Relaxed structures from a DFT study of these cases:
- an N dangling bond (backed by three Ga) with added F near the interface of SiO2 on the polar faces of GaN
- an N dangling bond (backed by three Ga) near the interface of SiO2 on the polar faces of GaN

They can include metastable forms and reference structures, such as a clean host or a free molecule. Learned potentials proposed many of the starting structures, and made any amorphous part.

A periodic cell (FGa79H5N75O73Si33, charge +1, net moment 1 μB), relaxed in HSE06:
266
Lattice="11.4786 0 0 -0.4415 11.4701 0 0.483 -0.349 25.1699" pbc="T T T"
N 2.322 8.858 0.427
N 8.494 7.244 0.525
N 4.616 11.133 0.594
N 9.403 4.215 0.703
N 3.281 5.729 0.716
N 0.16 6.48 0.714
N 5.435 8.05 0.69
N 1.896 0.448 0.823
N 6.291 4.976 0.753
N 10.715 9.573 0.845
N 10.332 1.208 0.902
N 7.208 1.966 0.86
N 1.03 3.486 0.881
N 7.736 10.388 0.857
N 4.045 2.743 1.011
Ga 4.085 9.375 1.229
Ga 3.71 0.847 1.346
Ga 8.072 5.478 1.316
Ga 1.916 7.075 1.262
Ga 10.299 7.745 1.271
Ga 7.224 8.588 1.348
Ga 1.035 10.081 1.334
Ga 6.771 0.151 1.383
Ga 8.996 2.455 1.435
Ga 5.9 3.239 1.436
Ga 11.141 4.755 1.389
Ga 5.01 6.264 1.42
Ga 0.585 1.71 1.498
Ga 2.72 4.076 1.547
Ga 9.472 10.911 1.507
N 1.917 7.065 3.243
N 10.27 7.788 3.249
N 4.103 9.341 3.216
N 6.76 0.149 3.334
N 3.687 0.916 3.311
N 11.156 4.742 3.333
N 8.074 5.52 3.271
N 4.996 6.288 3.334
N 7.204 8.56 3.286
N 1.035 10.086 3.285
N 0.595 1.695 3.415
N 8.959 2.461 3.379
N 5.861 3.22 3.362
N 2.765 4.017 3.438
N 9.43 10.865 3.421
Ga 0.137 6.54 3.92
Ga 5.43 8.082 3.944
Ga 2.361 8.835 3.94
Ga 1.919 0.395 3.974
Ga 10.297 1.19 4.029
Ga 7.189 1.933 3.991
Ga 4.096 2.702 4.007
Ga 0.993 3.485 4.029
Ga 9.387 4.257 3.981
Ga 6.322 5.012 3.981
Ga 3.228 5.811 3.993
Ga 8.523 7.288 3.955
Ga 10.753 9.558 3.958
Ga 7.645 10.345 3.978
Ga 4.555 11.105 3.961
N 1.903 0.396 5.917
N 7.176 1.938 5.923
N 4.089 2.707 5.945
N 1 3.473 5.945
N 9.378 4.259 5.918
N 6.31 5.013 5.918
N 3.238 5.785 5.918
N 0.138 6.535 5.882
N 8.513 7.293 5.905
N 5.435 8.068 5.901
N 2.359 8.842 5.893
N 10.755 9.57 5.902
N 7.641 10.342 5.923
N 4.551 11.106 5.915
N 10.292 1.179 5.967
Ga 8.942 2.465 6.54
Ga 11.153 4.746 6.547
Ga 1.911 7.056 6.523
Ga 10.28 7.804 6.547
Ga 9.421 10.834 6.549
Ga 6.761 0.149 6.565
Ga 3.658 0.907 6.56
Ga 0.599 1.682 6.58
Ga 5.865 3.231 6.564
Ga 2.757 4.007 6.564
Ga 8.059 5.523 6.597
Ga 4.997 6.288 6.584
Ga 7.197 8.566 6.579
Ga 4.119 9.328 6.58
Ga 1.023 10.095 6.581
N 1.931 7.054 8.441
N 6.768 0.149 8.515
N 3.647 0.91 8.503
N 0.611 1.674 8.527
N 8.923 2.461 8.461
N 5.848 3.237 8.501
N 2.723 4.017 8.497
N 11.144 4.724 8.481
N 4.996 6.281 8.537
N 10.268 7.805 8.492
N 7.203 8.566 8.535
N 4.132 9.324 8.545
N 1.021 10.1 8.549
N 9.439 10.819 8.492
N 8.036 5.517 8.553
Ga 10.271 1.181 9.017
Ga 0.161 6.528 9.012
Ga 7.167 1.956 9.133
Ga 4.054 2.736 9.066
Ga 9.374 4.227 9.134
Ga 2.339 8.804 9.146
Ga 4.551 11.142 9.125
Ga 1.912 0.402 9.233
Ga 0.98 3.467 9.193
Ga 6.269 4.992 9.247
Ga 3.22 5.78 9.181
Ga 8.516 7.291 9.201
Ga 5.466 8.034 9.21
Ga 10.751 9.551 9.21
Ga 7.677 10.351 9.166
N 10.234 1.191 10.89
N 3.988 2.764 10.945
N 0.221 6.527 10.874
N 7.124 1.962 11.076
N 9.356 4.211 11.068
N 3.229 5.771 11.099
N 2.377 8.806 11.088
N 7.741 10.376 11.109
N 4.535 11.158 11.1
N 0.897 3.436 11.209
N 8.51 7.276 11.173
N 5.484 8.057 11.223
N 10.789 9.491 11.239
N 1.931 0.411 11.284
N 6.217 4.96 11.252
Ga 4.131 9.349 11.471
Ga 11.102 4.849 11.611
Ga 6.8 0.165 11.695
Ga 3.749 1.054 11.738
Ga 0.434 1.578 11.698
Ga 8.921 2.42 11.663
Ga 5.718 3.123 11.723
Ga 10.347 7.601 11.672
Ga 9.538 10.913 11.674
Ga 2.717 4.005 11.788
Ga 8.019 5.455 11.771
Ga 1.897 7.005 11.782
Ga 7.271 8.626 11.879
Ga 1.093 10.036 11.912
Ga 4.914 6.271 11.961
O 10.618 6.047 13.06
O 10.949 0.327 13.175
O 4.86 2.049 13.203
H 2.732 3.936 13.317
H 1.677 6.929 13.294
O 6.631 -0.16 13.431
O 8.937 1.988 13.42
O 8.178 5.309 13.558
O 7.397 8.951 13.667
O 1.457 9.737 13.651
O 4.788 6.37 13.785
Si 9.815 0.925 14.244
Si 9.596 5.573 14.247
Si 7.06 10.364 14.389
O 8.483 11.125 14.735
Si 4.931 2.409 14.811
O 6.039 3.61 14.89
O 3.154 8.055 14.921
Si 2.364 9.463 14.935
O 10.13 4.239 14.959
O 3.519 10.613 14.954
Si 3.926 6.652 15.12
O 3.487 2.901 15.339
O 2.811 5.469 15.316
O 9.607 6.805 15.297
O 10.576 1.671 15.457
O 5.389 1.175 15.732
O 0.964 3.495 15.685
O 6.086 10.235 15.691
Si 10.878 3.194 15.931
Si 2.473 4.015 15.929
O 7.361 5.793 16.05
Si 4.714 11.055 15.958
Si 6.76 4.273 16.181
O 1.489 9.525 16.278
O 4.782 6.749 16.537
Si 8.498 6.903 16.454
O 7.883 3.252 16.717
O 8.132 8.471 16.67
O 10.447 9.794 16.836
O 5.61 4.41 17.319
O 10.333 3.329 17.467
O 2.593 4.118 17.517
Si 0.443 9.519 17.472
Si 8.971 9.603 17.481
O 4.212 10.767 17.471
O 8.074 10.934 17.676
Si 5.266 5.907 17.856
O 9.099 6.441 17.884
Si 8.81 3.168 18.049
O 0.506 8.1 18.27
O 0.843 10.711 18.506
O 6.592 6.392 18.704
O 8.57 1.781 18.823
Si 2.741 4.859 18.921
O 4.057 5.804 18.922
Si 4.846 -0.186 18.985
Si 7.973 0.293 18.973
O 9.331 9.157 19.004
O 6.381 0.283 19.115
O 8.348 4.323 19.099
Si 8.123 5.928 19.072
O 3.94 1.143 19.23
O 1.466 5.792 19.256
Si 0.971 7.29 19.592
Si 1.113 -0.165 19.998
O 2.901 3.634 19.951
O 3.993 10.073 20.014
O 1.504 1.402 20.085
Si 2.991 2.052 20.178
O 2.21 8.086 20.262
Si 9.367 10.072 20.342
O 8.088 11.045 20.323
O 8.588 6.563 20.482
O 10.638 11.055 20.474
O 11.207 7.144 20.639
Si 2.819 9.419 20.933
O 1.656 10.541 21.034
Si 9.75 7.354 21.283
O 9.408 8.927 21.468
O 3.645 1.98 21.659
O 5.596 0.07 22.195
O 3.209 9.027 22.483
Si 4.666 1.284 22.634
O 9.697 6.794 22.837
O 5.891 2.213 23.241
O 5.08 4.498 23.413
O 5.714 8.965 23.385
O 11.155 4.544 23.536
O 1.219 7.531 23.462
O 9.798 2.236 23.646
O 8.495 4.483 23.581
O 2.435 4.936 23.571
O 1.163 1.162 23.732
O 7.019 6.568 23.69
O 7.784 -0.222 23.845
O 3.752 0.534 23.782
O 4.337 6.867 23.797
Si 2.267 8.675 23.776
O 8.276 8.662 23.848
Ga 5.606 10.707 23.764
O 9.909 10.663 23.83
Ga 0.872 5.816 23.931
O 1.435 10.077 23.919
Ga 6.764 4.561 23.978
Si 8.605 7.106 23.968
Ga 10.884 0.897 24.098
Si 9.867 3.774 24.055
Si 3.872 5.323 24.083
Si 5.747 7.593 24.107
Si 2.264 0.14 24.235
Si 8.45 10.198 24.265
F 4.143 2.713 24.832
H 7.721 1.561 25.008
H 1.571 3.105 25.031
H 11.161 9.355 25.002

A periodic cell (FGa79H5N75O73Si33), relaxed in HSE06:
266
Lattice="11.4786 0 0 -0.4415 11.4701 0 0.483 -0.349 25.1699" pbc="T T T"
N 8.458 7.212 0.509
N 2.303 8.861 0.454
N 4.61 11.109 0.595
N 9.371 4.192 0.695
N 6.227 4.887 0.71
N 3.234 5.743 0.718
N 0.126 6.482 0.722
N 5.418 8.024 0.691
N 1.881 0.451 0.835
N 10.703 9.564 0.835
N 10.323 1.202 0.904
N 7.187 1.933 0.881
N 0.999 3.489 0.883
N 7.731 10.365 0.855
N 4.015 2.753 1.049
Ga 7.995 5.437 1.242
Ga 4.078 9.353 1.22
Ga 3.706 0.845 1.304
Ga 1.888 7.079 1.262
Ga 10.253 7.736 1.252
Ga 7.203 8.56 1.323
Ga 1.019 10.086 1.321
Ga 6.76 0.118 1.376
Ga 8.974 2.438 1.423
Ga 11.099 4.752 1.371
Ga 4.998 6.217 1.369
Ga 0.573 1.71 1.494
Ga 5.874 3.2 1.477
Ga 2.684 4.093 1.548
Ga 9.462 10.902 1.494
N 8.041 5.503 3.24
N 10.244 7.782 3.243
N 4.085 9.33 3.22
N 6.746 0.131 3.338
N 3.674 0.911 3.3
N 11.129 4.736 3.327
N 4.977 6.27 3.312
N 1.892 7.059 3.25
N 7.185 8.547 3.276
N 1.015 10.082 3.283
N 0.578 1.691 3.417
N 8.94 2.447 3.377
N 5.844 3.198 3.399
N 2.739 4.014 3.447
N 9.414 10.857 3.417
Ga 0.112 6.534 3.905
Ga 8.497 7.266 3.928
Ga 5.411 8.063 3.919
Ga 2.342 8.83 3.929
Ga 10.735 9.549 3.944
Ga 4.537 11.095 3.946
Ga 1.907 0.39 3.955
Ga 10.28 1.181 4.017
Ga 7.176 1.912 3.99
Ga 4.069 2.692 4.002
Ga 0.967 3.484 4.021
Ga 9.355 4.251 3.955
Ga 6.301 5.003 3.966
Ga 3.212 5.808 3.979
Ga 7.63 10.326 3.963
N 1.889 0.39 5.91
N 7.162 1.925 5.929
N 4.068 2.699 5.948
N 0.98 3.468 5.944
N 9.358 4.252 5.907
N 6.293 5.006 5.914
N 3.222 5.78 5.914
N 0.119 6.529 5.877
N 8.496 7.281 5.893
N 5.418 8.058 5.892
N 2.343 8.836 5.89
N 10.739 9.562 5.897
N 7.627 10.33 5.919
N 4.535 11.098 5.912
N 10.277 1.17 5.964
Ga 8.928 2.458 6.527
Ga 5.849 3.223 6.55
Ga 11.132 4.741 6.531
Ga 1.895 7.05 6.51
Ga 10.26 7.796 6.532
Ga 9.406 10.825 6.537
Ga 6.746 0.137 6.555
Ga 3.643 0.899 6.551
Ga 0.585 1.674 6.565
Ga 2.74 4.003 6.552
Ga 8.041 5.514 6.583
Ga 4.981 6.28 6.572
Ga 7.181 8.554 6.562
Ga 4.105 9.319 6.565
Ga 1.007 10.089 6.566
N 1.918 7.05 8.434
N 6.756 0.141 8.512
N 3.635 0.903 8.501
N 0.599 1.668 8.519
N 8.911 2.456 8.454
N 5.836 3.231 8.496
N 2.71 4.013 8.492
N 11.13 4.719 8.472
N 8.022 5.512 8.547
N 4.983 6.275 8.533
N 10.253 7.8 8.486
N 7.19 8.559 8.527
N 4.12 9.318 8.542
N 1.008 10.095 8.543
N 9.426 10.812 8.487
Ga 10.259 1.175 9.004
Ga 0.148 6.523 8.996
Ga 7.156 1.95 9.121
Ga 4.041 2.731 9.056
Ga 9.361 4.223 9.12
Ga 2.325 8.8 9.135
Ga 4.539 11.135 9.116
Ga 1.899 0.396 9.221
Ga 0.967 3.462 9.178
Ga 6.257 4.986 9.236
Ga 3.207 5.775 9.171
Ga 8.502 7.285 9.191
Ga 5.454 8.028 9.2
Ga 10.74 9.546 9.199
Ga 7.665 10.343 9.156
N 10.225 1.186 10.88
N 3.979 2.761 10.939
N 0.213 6.523 10.861
N 7.116 1.958 11.069
N 9.346 4.208 11.057
N 3.219 5.768 11.094
N 2.365 8.804 11.082
N 7.733 10.371 11.104
N 4.527 11.153 11.099
N 0.888 3.431 11.199
N 6.209 4.957 11.247
N 8.5 7.273 11.17
N 5.476 8.054 11.22
N 10.784 9.489 11.241
N 1.922 0.408 11.276
Ga 4.12 9.343 11.461
Ga 11.094 4.845 11.593
Ga 6.792 0.162 11.689
Ga 3.739 1.05 11.724
Ga 0.426 1.575 11.688
Ga 8.914 2.417 11.65
Ga 5.711 3.12 11.716
Ga 10.339 7.598 11.659
Ga 9.531 10.911 11.663
Ga 2.706 4 11.78
Ga 8.012 5.451 11.764
Ga 1.885 7.003 11.772
Ga 7.262 8.625 11.878
Ga 1.089 10.036 11.917
Ga 4.905 6.268 11.953
O 10.62 6.043 13.046
O 10.956 0.337 13.165
O 4.868 2.061 13.2
H 2.713 3.933 13.31
H 1.666 6.942 13.286
O 6.642 -0.145 13.431
O 8.948 2.002 13.413
O 8.184 5.303 13.552
O 7.389 8.961 13.668
O 1.488 9.771 13.659
O 4.783 6.368 13.779
Si 9.826 0.938 14.235
Si 9.602 5.576 14.238
Si 7.068 10.378 14.39
O 8.498 11.134 14.723
Si 4.948 2.428 14.806
O 6.056 3.629 14.88
O 3.161 8.066 14.911
Si 2.388 9.484 14.948
O 10.145 4.252 14.96
O 3.548 10.626 14.98
Si 3.929 6.662 15.119
O 3.502 2.918 15.333
O 2.814 5.481 15.331
O 9.617 6.821 15.272
O 10.588 1.684 15.447
O 5.412 1.2 15.732
O 0.979 3.503 15.695
O 6.109 10.262 15.705
Si 10.891 3.204 15.931
Si 2.489 4.021 15.944
O 7.376 5.821 16.033
Si 4.737 11.083 15.986
Si 6.778 4.298 16.169
O 1.529 9.543 16.301
Si 8.521 6.925 16.442
O 4.793 6.768 16.529
O 7.9 3.278 16.709
O 8.188 8.499 16.671
O 10.505 9.829 16.86
O 5.627 4.431 17.304
O 10.345 3.337 17.465
O 2.621 4.106 17.529
Si 0.499 9.562 17.513
Si 9.028 9.624 17.496
O 4.243 10.818 17.5
O 8.13 10.954 17.685
Si 5.278 5.924 17.849
O 9.122 6.444 17.862
Si 8.82 3.187 18.047
O 0.552 8.144 18.316
O 0.907 10.773 18.525
O 6.611 6.416 18.679
O 8.582 1.802 18.823
Si 2.767 4.849 18.937
O 4.075 5.811 18.913
Si 4.897 -0.193 19.039
Si 8.027 0.298 18.993
O 9.387 9.178 19.016
O 6.441 0.246 19.145
O 8.358 4.344 19.091
Si 8.141 5.952 19.058
O 1.483 5.784 19.242
O 4.024 1.143 19.333
Si 1.005 7.283 19.615
Si 1.201 -0.146 20.047
O 2.949 3.639 19.973
O 4.038 10.02 20.001
O 1.639 1.399 20.245
Si 3.126 2.078 20.314
O 2.266 8.04 20.281
O 8.17 11.069 20.337
O 8.607 6.606 20.448
Si 9.445 10.088 20.36
O 10.711 11.079 20.486
O 11.234 7.119 20.652
Si 2.88 9.378 20.949
O 1.705 10.482 21.044
Si 9.772 7.349 21.294
O 9.486 8.935 21.474
O 3.879 2.136 21.741
O 5.499 0.058 22.234
O 3.254 8.978 22.487
Si 4.871 1.422 22.782
O 9.653 6.75 22.818
O 5.026 4.664 23.351
O 5.75 8.954 23.396
O 6.082 2.25 23.477
O 11.073 4.59 23.542
O 1.186 7.582 23.494
O 9.824 2.23 23.615
O 8.375 4.403 23.629
O 2.374 4.993 23.573
O 1.184 1.17 23.73
O 6.986 6.589 23.66
Ga 5.624 10.695 23.729
O 7.804 -0.24 23.835
Si 2.307 8.67 23.789
O 8.347 8.653 23.838
O 9.93 10.666 23.843
O 3.806 0.719 23.895
Ga 6.603 3.997 23.895
Ga 0.81 5.853 23.932
O 4.239 6.964 23.855
Si 8.534 7.068 23.939
O 1.555 10.121 23.902
Si 9.802 3.768 24.038
Ga 10.905 0.899 24.095
Si 3.821 5.388 24.067
Si 5.735 7.563 24.09
Si 2.33 0.194 24.237
Si 8.467 10.181 24.259
F 4.15 2.852 24.891
H 7.652 1.538 25.026
H 1.551 3.109 25.033
H 11.142 9.346 24.991

A periodic cell (FGa79H5N75O73Si33, charge -1, net moment 1 μB), relaxed in HSE06:
266
Lattice="11.4786 0 0 -0.4415 11.4701 0 0.483 -0.349 25.1699" pbc="T T T"
N 8.471 7.229 0.517
N 2.298 8.867 0.473
N 4.608 11.093 0.624
N 9.369 4.202 0.714
N 6.229 4.908 0.721
N 3.222 5.761 0.699
N 0.135 6.486 0.717
N 5.426 8.027 0.708
N 10.704 9.571 0.844
N 1.86 0.443 0.902
N 10.312 1.198 0.928
N 7.211 1.927 0.896
N 0.957 3.457 0.88
N 7.724 10.368 0.857
N 4.112 2.667 1.191
Ga 7.994 5.453 1.244
Ga 1.908 7.059 1.241
Ga 10.269 7.737 1.249
Ga 4.078 9.334 1.226
Ga 3.712 0.832 1.332
Ga 2.754 4 1.295
Ga 7.197 8.56 1.325
Ga 1.019 10.075 1.346
Ga 6.757 0.122 1.39
Ga 8.979 2.447 1.44
Ga 11.114 4.757 1.361
Ga 4.968 6.22 1.351
Ga 0.556 1.704 1.536
Ga 5.898 3.201 1.469
Ga 9.455 10.897 1.5
N 8.052 5.503 3.249
N 10.249 7.777 3.248
N 4.09 9.314 3.235
N 3.671 0.869 3.348
N 2.755 3.978 3.333
N 11.137 4.731 3.328
N 4.982 6.259 3.308
N 1.895 7.049 3.25
N 7.189 8.542 3.286
N 1.014 10.063 3.307
N 6.75 0.124 3.354
N 8.949 2.442 3.396
N 5.876 3.199 3.417
N 9.415 10.848 3.428
N 0.575 1.675 3.452
Ga 4.074 2.686 3.948
Ga 3.208 5.756 3.913
Ga 0.123 6.527 3.892
Ga 8.504 7.263 3.925
Ga 5.411 8.044 3.913
Ga 2.347 8.807 3.929
Ga 10.735 9.538 3.949
Ga 1.908 0.372 3.968
Ga 10.28 1.173 4.028
Ga 7.183 1.908 3.997
Ga 1.006 3.484 3.976
Ga 9.368 4.249 3.952
Ga 6.307 5.001 3.957
Ga 7.632 10.317 3.968
Ga 4.542 11.074 3.959
N 1.89 0.375 5.928
N 7.17 1.913 5.941
N 4.075 2.689 5.928
N 0.993 3.461 5.922
N 9.365 4.244 5.912
N 6.301 4.999 5.917
N 3.225 5.758 5.88
N 0.123 6.521 5.877
N 8.502 7.273 5.898
N 5.424 8.045 5.896
N 2.349 8.822 5.899
N 10.741 9.552 5.907
N 7.633 10.319 5.929
N 4.545 11.083 5.931
N 10.279 1.159 5.979
Ga 3.651 0.894 6.534
Ga 0.592 1.672 6.55
Ga 8.932 2.452 6.526
Ga 5.849 3.213 6.532
Ga 2.752 3.989 6.529
Ga 11.145 4.729 6.513
Ga 1.906 7.028 6.489
Ga 10.267 7.784 6.528
Ga 9.41 10.814 6.54
Ga 6.754 0.126 6.557
Ga 8.047 5.506 6.577
Ga 4.978 6.265 6.55
Ga 7.184 8.541 6.559
Ga 4.111 9.304 6.564
Ga 1.013 10.074 6.564
N 1.926 7.035 8.424
N 6.764 0.13 8.52
N 3.642 0.894 8.497
N 0.604 1.661 8.516
N 8.917 2.447 8.459
N 5.841 3.221 8.49
N 2.718 4.002 8.481
N 11.137 4.708 8.465
N 8.028 5.503 8.549
N 4.987 6.263 8.524
N 10.259 7.79 8.489
N 7.195 8.549 8.532
N 4.126 9.305 8.548
N 1.013 10.082 8.546
N 9.431 10.801 8.495
Ga 10.265 1.166 8.998
Ga 4.048 2.721 9.044
Ga 0.157 6.511 8.985
Ga 7.16 1.942 9.115
Ga 9.369 4.214 9.112
Ga 2.329 8.784 9.125
Ga 4.544 11.125 9.107
Ga 1.906 0.387 9.204
Ga 0.976 3.454 9.162
Ga 6.261 4.976 9.223
Ga 3.213 5.762 9.159
Ga 8.507 7.276 9.188
Ga 5.46 8.014 9.191
Ga 10.746 9.535 9.195
Ga 7.67 10.332 9.158
N 10.232 1.176 10.88
N 3.986 2.751 10.933
N 0.219 6.513 10.854
N 7.122 1.948 11.068
N 9.353 4.199 11.054
N 3.225 5.758 11.087
N 2.369 8.792 11.076
N 7.738 10.362 11.11
N 4.531 11.142 11.096
N 0.896 3.424 11.191
N 6.214 4.948 11.243
N 8.505 7.265 11.173
N 5.482 8.042 11.219
N 10.791 9.479 11.242
N 1.927 0.398 11.271
Ga 4.124 9.331 11.445
Ga 8.919 2.408 11.645
Ga 11.101 4.835 11.584
Ga 10.346 7.59 11.648
Ga 6.795 0.153 11.687
Ga 3.743 1.039 11.71
Ga 0.437 1.571 11.667
Ga 5.716 3.112 11.708
Ga 9.537 10.9 11.663
Ga 2.714 3.992 11.771
Ga 8.017 5.441 11.757
Ga 1.891 6.992 11.763
Ga 4.91 6.258 11.948
Ga 7.265 8.617 11.88
Ga 1.097 10.025 11.909
O 10.631 6.029 13.044
O 10.946 0.311 13.169
O 4.875 2.057 13.199
H 2.719 3.931 13.303
H 1.674 6.932 13.279
O 6.636 -0.148 13.432
O 8.95 1.994 13.411
O 8.191 5.294 13.547
O 7.378 8.957 13.674
O 1.509 9.77 13.653
O 4.784 6.352 13.778
Si 9.823 0.926 14.233
Si 9.609 5.568 14.232
Si 7.057 10.375 14.396
O 8.485 11.133 14.736
Si 4.953 2.422 14.803
O 6.062 3.622 14.881
O 3.177 8.063 14.909
O 10.149 4.247 14.964
Si 2.392 9.475 14.951
O 3.538 10.628 15.017
Si 3.935 6.652 15.118
O 3.507 2.915 15.326
O 2.814 5.477 15.336
O 9.619 6.815 15.265
O 10.591 1.676 15.441
O 5.412 1.2 15.74
O 0.983 3.496 15.695
O 6.1 10.261 15.714
Si 10.896 3.195 15.929
Si 2.494 4.015 15.946
O 7.38 5.815 16.028
Si 4.734 11.086 16.013
Si 6.784 4.292 16.169
O 1.515 9.511 16.292
Si 8.524 6.92 16.437
O 4.798 6.756 16.529
O 7.908 3.273 16.708
O 8.19 8.495 16.664
O 10.501 9.836 16.864
O 5.636 4.422 17.305
O 10.352 3.326 17.464
O 2.633 4.089 17.53
Si 0.494 9.551 17.515
Si 9.023 9.622 17.497
O 4.251 10.833 17.533
O 8.121 10.95 17.69
Si 5.282 5.913 17.854
O 9.124 6.438 17.856
Si 8.827 3.182 18.048
O 0.527 8.13 18.31
O 0.924 10.763 18.516
O 6.618 6.409 18.676
O 8.588 1.798 18.823
Si 2.769 4.832 18.942
O 4.077 5.796 18.912
Si 8.034 0.294 19.005
O 9.374 9.169 19.013
Si 4.905 -0.193 19.081
O 8.368 4.342 19.089
Si 8.149 5.95 19.06
O 6.451 0.243 19.176
O 1.478 5.768 19.214
O 4.044 1.143 19.391
Si 1.007 7.266 19.603
Si 1.217 -0.164 20.046
O 2.947 3.624 19.975
O 4.058 10.014 20.037
O 2.284 8.027 20.222
O 1.652 1.377 20.262
O 8.183 11.065 20.345
Si 3.131 2.075 20.367
O 8.624 6.607 20.443
Si 9.455 10.08 20.359
O 10.718 11.074 20.458
O 11.248 7.104 20.654
Si 2.882 9.341 20.953
O 1.701 10.44 21.033
Si 9.787 7.342 21.303
O 9.511 8.93 21.468
O 3.845 2.163 21.803
O 5.369 0.134 22.399
O 3.233 8.887 22.469
O 9.658 6.751 22.821
Si 4.796 1.534 22.944
O 5.141 4.838 23.161
O 2.359 5.349 23.27
O 5.736 8.953 23.423
O 9.826 2.256 23.623
O 8.386 4.431 23.643
O 11.087 4.615 23.583
O 1.033 7.745 23.591
O 5.992 2.346 23.661
O 7.005 6.619 23.683
O 7.786 -0.239 23.827
O 1.161 1.179 23.763
Si 2.306 8.68 23.811
O 8.378 8.671 23.826
Ga 5.601 10.692 23.786
O 9.917 10.692 23.843
Ga 6.589 4.103 23.902
Ga 0.797 5.944 23.899
O 4.232 6.926 23.922
O 1.701 10.201 23.887
Si 3.794 5.238 23.971
Si 8.544 7.087 23.95
Ga 10.888 0.918 24.125
O 3.76 0.954 24.11
Si 9.808 3.794 24.058
Si 5.701 7.542 24.097
Si 2.33 0.26 24.318
Si 8.458 10.195 24.261
F 3.498 3.527 24.354
H 7.668 1.545 25.042
H 1.453 3.022 25.031
H 11.155 9.331 24.996
